Simulation summary

Calculations on Ba₃Al₂ZrO₈ (#164) with r²SCAN yield a shear modulus G of 59.8 GPa, a Young's modulus of 152 GPa, a ν of 0.27, a density of 5.33 g/cm³, a bulk modulus of elasticity of 110 GPa and a universal anisotropic index of 0.75.

With r2SCAN+U, we obtain for Mn₃O₄F₂ (#14) a shear modulus G of 66.0 GPa, a Young's modulus of 173 GPa, a ν of 0.31, a density of 4.68 g/cm³, a bulk modulus of elasticity of 147 GPa and a universal anisotropic index of 1.7.

With r²SCAN, we obtain for NiRuGa₂ (#225) a shear modulus G of 65.3 GPa, a Young's modulus of 177 GPa, a ν of 0.35, a density of 9.73 g/cm³, a bulk modulus of elasticity of 201 GPa and a universal anisotropic index of 1.0.

Calculations on Zr₄Ir₇Sn₆ (#229) with r²SCAN yield a shear modulus G of 90.2 GPa, a Young's modulus of 233 GPa, a ν of 0.29, a density of 12.8 g/cm³, a bulk modulus of elasticity of 185 GPa and a universal anisotropic index of 0.01.

With r2SCAN+rVV10, we obtain for C₁₀H₁₄MnO₉ (#2) a shear modulus G of 12.9 GPa, a Young's modulus of 33.2 GPa, a ν of 0.29, a density of 1.90 g/cm³, a bulk modulus of elasticity of 21.4 GPa and a universal anisotropic index of 3.5.

With r2SCAN+rVV10, we obtain for C₁₂H₁₀CuN₂O₆ (#9) a shear modulus G of 10.9 GPa, a Young's modulus of 28.4 GPa, a ν of 0.30, a density of 1.99 g/cm³, a bulk modulus of elasticity of 20.2 GPa and a universal anisotropic index of 3.3.

Calculations on V₃O₄F₂ (#31) with r2SCAN+U yield a shear modulus G of 87.9 GPa, a Young's modulus of 229 GPa, a ν of 0.30, a density of 4.46 g/cm³, a bulk modulus of elasticity of 190 GPa and a universal anisotropic index of 1.2.

With r²SCAN, we obtain for Ir₃Si₅ (#14) a shear modulus G of 119 GPa, a Young's modulus of 298 GPa, a ν of 0.25, a density of 10.1 g/cm³, a bulk modulus of elasticity of 202 GPa and a universal anisotropic index of 0.14. When it is measured, the density is 10.17 g/cm³ (monoclinic).